Simulation summary

With hybrid DFT (HSE06), we obtain for the (110) surface plane of LaYAgZn in No. 99 (5.1 Å film) a computed band gap of 0.00 eV.
With PET-OMat-S (machine-learned potential), we obtain for the (101̄1) surface plane of VSn in No. 191 (7.6 Å film) a surface energy of 1.59 J/m2.
Calculations on Ba₃SiS₅ in No. 215 with HSE06+BSE yield a median energy of the optical transitions of 5.935 eV.
Calculations on an iridium dopant on a silicon site in orthorhombic silicon(IV) selenide (1 in 12) with HSE06+D3(BJ) yield a substitution energy of 2.92 eV.
With r2SCAN+rVV10, we obtain for a selenium dopant on a tellurium site (next to 3 Sb) in BiSb₂Te₃ in No. 164 (1 in 24) a substitution energy of -0.12 eV.
With DFT (LDA), we obtain for a neutral vacancy on the nitrogen sublattice (site 4 of 4) in Sn₃Ge₂SiN₈ in No. 160 (56-atom cell, from the pure elements) (remark: doubtful: it includes the strain energy of another functional's geometry) a formation energy of 2.12 eV.
With MS-PBEl, we obtain for a neutral vacancy on the germanium sublattice (site 5 of 11) in SnGe₁₁ in No. 6 (24-atom cell) a density of states within about 0.4 eV of the Fermi level of 0.174 states/eV per atom.
With PET-OMat-S (machine-learned potential), we obtain for a germanium dopant on a carbon site (next to 1 H) in LiC₂HO₂ in No. 2 (1 in 12) a substitution energy of 2.31 eV.
With r2SCAN+rVV10, we obtain for an indium dopant on a cobalt site in defect chalcopyrite cobalt thiogallate (12.5% In) a net spin moment of the cell of 20 μB and a largest spin moment on one atom of 2.348 μB.
With hybrid DFT (HSE06), we obtain for a silicon dopant on a carbon site (5-fold site) in Ti₂Al₂Hf₂C₅ in No. 166 (1 in 15) (remark: doubtful: the cells may differ in a second way, such as a distortion that only some of them made, so their differences needn't come from the stated change) a substitution energy of 1.83 eV.
With BEEF-vdW, we obtain for a (100) film of ScRhPtIn (about 11 Å thick, with Sn for the outermost In) (remark: doubtful) a density of states within about 0.2 eV of the Fermi level of 0.484 states/eV per atom.
Calculations on CoPtNi₂ in No. 139 with PBEsol+DMFT yield a largest lasting moment of a d shell in the paramagnet of 1.391 μB and a largest instantaneous moment of a d shell of 1.813 μB.
With r2SCAN+rVV10, we obtain for a nickel dopant on a zinc site in LiNbO3-type zinc metagermanate in No. 161 (1 in 8) a net spin moment of the cell of 2 μB and a largest spin moment on one atom of 1.666 μB.
Calculations on a niobium dopant on a scandium site in Sc₂Ir₆B in No. 225 (1 in 8) with PET-OMAD-S (machine-learned potential) yield a substitution energy of 0.21 eV.
Calculations on a sheet of Hf4PtS10 in C2/m (2 layers) with SCAN+rVV10 yield an electron affinity of 5.04 eV.
With WC, we obtain for Ti3Zn2O in P4132 a density of states within about 0.4 eV of the Fermi level of 0.832 states/eV per atom.
With hybrid DFT (HSE06), we obtain for ZrPt₈ in No. 139 a density of states within about 0.2 eV of the Fermi level of 0.724 states/eV per atom.
Calculations on the (100) surface plane of SrAg₂Bi₂ in No. 129 (7.1 Å film) with DFT (r2SCAN) yield a mean distance to the nearest neighbour of 2.971 Å, a distance between the film's outermost nuclei of 5.502 Å and a shortest distance between two atoms of 2.800 Å.
With DFT (r2SCAN), we obtain for Co₅Pd₃ in No. 160 a lattice constant a of 2.624 Å, a lattice constant c of 50.62 Å, a density of 10.13 g/cm³, a mean distance to the nearest neighbour of 2.536 Å and a shortest distance between two atoms of 2.449 Å.
Calculations on a sodium dopant on a molybdenum site in AlB2-type molybdenum diboride (1 in 18) with DFT (r2SCAN) (remark: doubtful: the k-mesh, or the interpolation on it, may be too coarse) yield a lattice constant a of 3.027 Å, a lattice constant c of 3.306 Å and a mean distance from the doped site to its 12 nearest neighbours of 2.398 Å.
Calculations on a sheet of HfSnS4 in Pmc21 (3 layers) with vdW-DF-cx yield an ionization energy of 6.46 eV.
Calculations on AgIn₄AlTe₈ in No. 111 with DFT (LDA) yield a shear modulus (Hill average) of 16.08 GPa, a Young's modulus (Hill average) of 41.99 GPa, an elastic constant C11 of 50.38 GPa and an elastic constant C12 of 28.63 GPa.
With DFT (LDA), we obtain for Mg₂CdZnTe₄ in No. 8 a volume of 31.7 Å³/atom.
Calculations on the (110) surface plane of Y₂RuNi in No. 123 (7.1 Å film) with DFT (LDA) yield a work function of 3.33 eV.